{"formula": "LaPd4Ag2", "sg": "I4/mmm", "xc": "HSEsol+SOC", "near-Fermi-level density of states (DOS, window half-width ≈ 0.2 eV) [states/eV per atom]": 0.332}
{"formula": "HfPt5Al4", "sg": "P4/mmm", "xc": "r2SCAN+SOC", "near-Fermi-level density of states (DOS, window half-width ≈ 0.2 eV) [states/eV per atom]": 0.401}
{"formula": "orthorhombic In2AlAs2N", "sg": "Imm2, No. 44", "xc": "BEEF-vdW", "near-Fermi-level density of states (DOS, window half-width ≈ 0.2 eV) [states/eV per atom]": 0.100}
{"formula": "GeSi6C", "sg": "P3m1", "xc": "r²SCAN", "near-Fermi-level density of states (DOS, window half-width ≈ 0.2 eV) [states/eV per atom]": 0.090}
{"formula": "Ta2GaC MAX phase", "sg": "P6_3/mmc, No. 194", "case": "(0001) biaxial strain, ε∥ = +2.4%, ε⊥ = 0", "xc": "GGA-PBEsol", "near-Fermi-level density of states (DOS, window half-width ≈ 0.2 eV) [states/eV per atom]": 0.414, "energy relative to the unstrained structure [meV/atom]": 21.83, "average in-plane stress (tensile positive) [GPa]": 9.883}
{"formula": "VPtS2Se2", "sg": "P3m1", "xc": "HSE06+D3(BJ)", "near-Fermi-level density of states (DOS, window half-width ≈ 0.2 eV) [states/eV per atom]": 0.109, "spin polarization around the Fermi energy [%]": 93.80, "largest on-site spin moment [μ_B]": 1.323}
{"formula": "tetragonal Mo-Cu-Al compound MoCuAl", "sg": "I4mm, No. 107", "xc": "DFT-LDA", "near-Fermi-level density of states (DOS, window half-width ≈ 0.2 eV) [states/eV per atom]": 0.499, "mean Fermi speed [10⁵ m/s]": 4.880}
{"formula": "cubic lithium sodium zinc fluoride (Li2NaZnF6)", "sg": "Fm-3m, No. 225", "xc": "HSE", "remark": "doubtful: the average over energy may be far from the value at the Fermi level itself, and can even change the other way", "near-Fermi-level density of states (DOS, window half-width ≈ 0.2 eV) [states/eV per atom]": 0.778}